Q: What does HSE give for a Cr substitutional on B in cubic BN (boron nitride) [F-43m] (charge -2, spin 5/2, about Td symmetry, nucleus: N with 4 B at 1.55 to 1.59 Å, 3.0 Å from the atom with the most spin, mean of 12 alike)?
A: The a_iso(¹⁴N) is 1.66 MHz, the ¹⁴N dipolar HFCC A_dip (A∥ = A_iso + 2A_dip) is 0.22 MHz, the e²Qq/h (¹⁴N) is -0.18 MHz, the ηQ is 0.22, the atomic spin population (Voronoi partitioning) is 0.014 electrons and the PAW-sphere s spin population of the atom is 0.002 electrons.

Q: What does r²SCAN on HSE06 geometries give for Zr on Al's site next to a vacancy of Al in wurtzite AlN [P63mc] (charge 0, spin 1, about Cs symmetry, nucleus: N with 3 Al at 1.87 to 1.89 Å, with the most spin, mean of 2 alike) (remark: in a test radical the isotropic part was over 25% off the all-electron value)?
A: The a_iso(¹⁴N) is 25.6 MHz and the ¹⁴N dipolar HFCC A_dip (A∥ = A_iso + 2A_dip) is 18.6 MHz.

Q: What does HSE give for a Fe–Li defect pair (Fe_Ga–Li_Ga) in GaN (gallium mononitride) (charge -1, spin 3, about Cs symmetry, nucleus: N with 1 Fe at 1.88 Å, 2 Ga at 1.90 Å and 1 Li at 2.00 Å, 1.88 Å from the atom with the most spin) (remark: a state with opposed spins is lower; not HSE06's ground state)?
A: The a_iso(¹⁴N) is 4.74 MHz, the ¹⁴N dipolar HFCC A_dip (A∥ = A_iso + 2A_dip) is -0.78 MHz, the e²Qq/h (¹⁴N) is -1.37 MHz, the ηQ is 0.65, the atomic spin population (Voronoi partitioning) is 0.269 electrons and the PAW-sphere s spin population of the atom is 0.012 electrons.

Q: What does r²SCAN on HSE06 geometries give for a Ge–Si defect pair (Ge_Si–Si_N) in β-trisilicon tetranitride [P63/m] (charge +2, spin 1/2, on the N site with 3 Si at a mean 1.74 Å, about Cs symmetry, nucleus: N with 3 Si at 1.74 to 1.75 Å, 2.74 Å from the atom with the most spin, mean of 2 alike) (remark: in a test radical the isotropic part was over 25% off the all-electron value)?
A: The a_iso(¹⁴N) is 15.4 MHz and the ¹⁴N dipolar HFCC A_dip (A∥ = A_iso + 2A_dip) is 4.14 MHz.